Calculated properties

Task: estimate the LDA result for WIr2In(110) [P4/mmm] (4.0 Å film) (remark: doubtful: it includes the strain energy of another functional's geometry).
Answer: surface energy 2.91 J m⁻²

Task: estimate the MACE-MPA-0 (machine-learned potential) result for Zr4N5(100) [I4/m] (7.2 Å film).
Answer: surface energy 1.59 J m⁻²

Q: What does MACE-MPA-0 (machine-learned potential) give for Mg2La3In(110) [P4/mmm] (8.3 Å film)?
A: The surface energy is 0.67 J m⁻².

Task: estimate the HSE06 result for VCoNi2Si5(010) [Imm2] (7.6 Å film) (remark: doubtful: it includes the strain energy of another functional's geometry).
Answer: surface energy 1.84 J m⁻²

Task: estimate the WC result for Ir3InAl2(110) [P4/mmm] (4.2 Å film) (remark: doubtful: it includes the strain energy of another functional's geometry).
Answer: surface energy 2.19 J m⁻²

Task: estimate the r²SCAN result for Ga4AlAs5(100) [Imm2] (4.0 Å film).
Answer: surface energy 0.60 J m⁻²

Task: estimate the LDA result for AuAsO4(100) [I-4] (15.1 Å film) (remark: doubtful: it includes the strain energy of another functional's geometry).
Answer: surface energy 0.42 J m⁻²

Q: What does r²SCAN give for α-MnO2(110) (20.6 Å film) (remark: not the ground state)?
A: The surface energy is 0.92 J m⁻².